DFT results

SnHgSeTe (P4/mmm, no. 123)
functional: PET-MAD-S 1.6 (machine-learned potential)
remark: without LO-TO splitting
highest optical phonon frequency at Γ: 113 cm-1

ordered W<sub>0.5</sub>Mo<sub>0.5</sub>O<sub>3</sub> (P2<sub>1</sub>, no. 4), -3% biaxial strain in the (001) plane
functional: PET-MAD-S 1.6 (machine-learned potential)
V/N: 13.7 Å³/atom

V2OF5 (P32)
functional: DFT-r2SCAN
magnetic moment per atom: 0.38 μB per atom

AlYN<sub>2</sub> (P3m1, no. 156)
functional: DFT-PBEsol
electron band mass: 0.25 m_0

Sn<sub>2</sub>CGe (P-4m2, no. 115), at 1.5 GPa
functional: DFT (LDA)
lowest optical phonon frequency at Γ (imaginary shown as negative): 80.50 cm-1

SiGe5N8 (Pm), +1.5% biaxial strain in the (010) plane
functional: DFT-r2SCAN
V/N: 12.3 Å³/atom

ordered PdNiSi<sub>0.5</sub>Ge<sub>1.5</sub> (Pm, no. 6), +3.6% biaxial strain in the (001) plane, other dimensions held
functional: DFT-PBE
calculated energy band gap: 0.00 eV

GaZnY<sub>6</sub>C<sub>2</sub> (Fm-3m, no. 225)
functional: PET-MAD-S 1.6 (machine-learned potential)
V/N: 23.0 Å³/atom

Sn<sub>2</sub>Si<sub>3</sub>CGe<sub>4</sub> (Imm2, no. 44), +2% biaxial strain in the (001) plane, other dimensions held
functional: SCAN
electronic density of states near the Fermi level (within about 0.2 eV): 0.100 states/eV per atom

Ga<sub>2</sub>InP<sub>3</sub> (Imm2, no. 44), on the lattice of InGa2As3
functional: DFT-PBEsol
calculated energy band gap: 0.65 eV

Hf2TiC3 (P-3m1)
functional: DFT-r2SCAN
electronic density of states near the Fermi level (within about 0.2 eV): 0.124 states/eV per atom

MgCaF<sub>4</sub> (P4/mmm, no. 123)
functional: DFT-PBE
lattice parameter a: 3.704 Å
c-axis lattice parameter: 5.317 Å
crystallographic density D<sub>x</sub>: 3.196 g/cm³
nearest-neighbor distance averaged over all atoms: 2.245 Å
shortest Mg–X distance (X in the first shell): 2.227 Å
distance from Mg to its farthest first-shell neighbor: 2.227 Å